Simulation summary

Compound; Symmetry; Theory; Result
ZrCu₂P₂; Cmcm; r2SCAN; resistivity times mean free path along worst axis 43.0 ×10⁻¹⁶ Ω m²
Ti2V3W2; R-3m; r2SCAN; resistivity times mean free path along worst axis 21.7 ×10⁻¹⁶ Ω m²
Li₄AgGe; Cmcm; r2SCAN; resistivity times mean free path along worst axis 26.5 ×10⁻¹⁶ Ω m²
Ti₆MnSn₂; P-62m; r2SCAN; resistivity times mean free path along worst axis 38.2 ×10⁻¹⁶ Ω m²
Hf4MnPd15; P4/mmm; r2SCAN; "resistivity times mean free path along worst axis 50.1 ×10⁻¹⁶ Ω m²; spin polarisation of current 11 %"
RhPd₄Pt₅; P4/mmm; r2SCAN; "resistivity times mean free path along worst axis 8.43 ×10⁻¹⁶ Ω m²; spin polarisation of current 9 %"
Fe₃Pd₁₂Au; P4/mmm; r2SCAN; "resistivity times mean free path along worst axis 15.0 ×10⁻¹⁶ Ω m²; spin polarisation of current 54 %"
HfNb₄Sb₄; I4/m; r2SCAN; resistivity times mean free path along worst axis 39.9 ×10⁻¹⁶ Ω m²